Calculated properties

Crystal & Method & Absolute RPA energy difference from the zinc-blende structure [meV per atom] \\
\hline
NaCl-type lithium iodide & derived from the RPA on a second structure type (on r²SCAN's orbitals) & 12 \\